Simulation summary

Calculations on GaCl3 adsorbed on a full inhibitor layer of (dimethylamino)trimethylsilane (bound by SiMe3(NMe2) + H* → SiC3H9* + C2H7N; 2.8 per nm²) on OH-terminated amorphous SiO2 (4.1 OH nm⁻²) (cell footprint 1.45 nm²) with r²SCAN+rVV10 (remark: not checked against measurements; one patch of a glass that a learned potential made; the slab has a lower form) yield a molecular E_ads, negative for exothermic adsorption of -0.68 eV.
With optB88-vdW//r²SCAN+rVV10, we obtain for (tert-butylimido)tris(dimethylamido)tantalum adsorbed on clean Cu(111) surface (cell footprint 1.48 nm²) (remark: not checked against measurements) a molecular E_ads, negative for exothermic adsorption of -1.61 eV.
Calculations on bis(ethylcyclopentadienyl)ruthenium adsorbed on Cl/NH-terminated β-Si3N4(0001) (6.0 Cl nm⁻², 6.0 NH nm⁻²) (cell footprint 1.50 nm²) with HSE06-D3(BJ)//r²SCAN+rVV10 (remark: not checked against measurements) yield a molecular E_ads, negative for exothermic adsorption of -0.68 eV.
With optB88-vdW//r²SCAN+rVV10, we obtain for tetrakis(dimethylamido)hafnium adsorbed on a full inhibitor layer of aniline (bound by aniline → C6H6N* + ½ H2; 3.5 per nm²), less one molecule per cell, on W(110)-(2×1)-O (0.5 ML, threefold hollow sites) (cell footprint 1.70 nm²) (remark: not checked against measurements) a molecular E_ads, negative for exothermic adsorption of -1.31 eV.
Calculations on SiH3(NSi2H6) adsorbed on a full inhibitor layer of aniline (bound by aniline → C6H6N* + ½ H2; 4.5 per nm²), less one molecule per cell, on clean TiN (100) facet (cell footprint 1.78 nm²) with rev-vdW-DF2//r²SCAN+rVV10 (remark: not checked against measurements) yield a molecular E_ads, negative for exothermic adsorption of -1.02 eV.
With optB88-vdW//r²SCAN+rVV10, we obtain for tricarbonyl(trimethylenemethane)ruthenium adsorbed on a full inhibitor layer of pinacolborane (bound by HBpin → BC6H12O2* + ½ H2; 2.5 per nm²), less one molecule per cell, on clean Ru(0001) surface (cell footprint 1.57 nm²) (remark: not checked against measurements) a molecular E_ads, negative for exothermic adsorption of -3.33 eV.
With rev-vdW-DF2//r²SCAN+rVV10, we obtain for H2O adsorbed on a full inhibitor layer of pyridine (bound by pyridine → C5H4N* + ½ H2; 4.6 per nm²) on clean Mo(110) surface (cell footprint 1.54 nm²) (remark: r2SCAN+rVV10 missed its lab check on layers' densities and losses) a molecular E_ads, negative for exothermic adsorption of -0.26 eV.
Calculations on diethylzinc adsorbed on a full inhibitor layer of (dimethylamino)trimethylsilane (bound by SiMe3(NMe2) + H* → SiC3H9* + C2H7N; 2.5 per nm²) on amorphous HfO2 with 6.7 OH per nm² (1.19 nm² cell) with HSE06-D3(BJ)//r²SCAN+rVV10 (remark: not checked against measurements; one patch of a glass that a learned potential made) yield a molecular E_ads, negative for exothermic adsorption of -0.66 eV.
Calculations on H2 adsorbed on Cu2O(100) surface with 5.6 bridging OH per nm² (a model of copper's native oxide), on which O-H* + MoO2Br2 has given O-MoO2Br* + HBr, carrying that product (cell footprint 1.43 nm²) with rev-vdW-DF2//r²SCAN+rVV10 (remark: not checked against measurements) yield a molecular E_ads, negative for exothermic adsorption of -0.10 eV.
With rev-vdW-DF2//r²SCAN+rVV10, we obtain for tricarbonyl(trimethylenemethane)ruthenium adsorbed on Cl-passivated Si(100)-2×1 with each dimer atom bonded to one Cl (cell footprint 1.18 nm²) (remark: not checked against measurements) a molecular E_ads, negative for exothermic adsorption of -0.32 eV.
Calculations on bis(cyclopentadienyl)ruthenium adsorbed on clean Co(0001) surface (cell footprint 0.84 nm²) with r²SCAN+rVV10 (remark: crowded by its periodic images; the adsorbed molecule has a nearly broken bond) yield a molecular E_ads, negative for exothermic adsorption of -1.51 eV.
Calculations on bis(ethylbenzene)molybdenum adsorbed on amorphous Al2O3 with no terminating surface groups (cell footprint 1.11 nm²) with ωB97M-V//r²SCAN+rVV10 (remark: not checked against measurements; crowded by its periodic images; includes a rearrangement of the surface; one patch of a glass that a learned potential made) yield a molecular E_ads, negative for exothermic adsorption of -1.96 eV.